DFT results

[r2SCAN with a full core hole] amorphous In-Ga-O with In:Ga = 1:5, O atom (neighbours Ga at 1.82 Å (which has 4 O), Ga at 1.86 Å (4 O), In at 2.23 Å (6 O)), pristine, quenched model 3, 1 eV broadening, energies calibrated against the measured ZnO peak (remark: not checked against measurements; a learned potential made the glass): peak cross-section of the O K-edge absorption (1st of 3 peaks) = 1.23 Mb, peak cross-section of the O K-edge absorption (2nd of 3 peaks) = 0.99 Mb, peak cross-section of the O K-edge absorption (3rd of 3 peaks) = 0.74 Mb
[r2SCAN with a full core hole] reduced-density amorphous InGaZnO4 (ρ = 5.53 g cm⁻³), O atom (neighbours Zn at 1.90 Å (which has 4 O), Ga at 1.96 Å (6 O), In at 2.09 Å (6 O)), pristine, quenched model 7, 1 eV broadening, energies calibrated against the measured ZnO peak (remark: not checked against measurements; a learned potential made the glass): peak cross-section of the O K-edge absorption (1st of 5 peaks) = 1.03 Mb, peak cross-section of the O K-edge absorption (2nd of 5 peaks) = 0.61 Mb, peak cross-section of the O K-edge absorption (3rd of 5 peaks) = 0.64 Mb, peak cross-section of the O K-edge absorption (4th of 5 peaks) = 0.68 Mb, peak cross-section of the O K-edge absorption (5th of 5 peaks) = 0.42 Mb
[LAK with a full core hole on r2SCAN geometries] amorphous In-Ga-Zn oxide (In:Ga:Zn = 1:3:6), O atom (neighbours Ga at 1.79 Å (which has 4 O), Zn at 1.91 Å (4 O), Zn at 1.94 Å (4 O)), defect-free, quenched sample 6, 1 eV broadening, energy scale calibrated to ZnO's measured peak (remark: not checked against measurements; a learned potential made the glass): peak cross-section of the O K-edge absorption (the only peak) = 1.18 Mb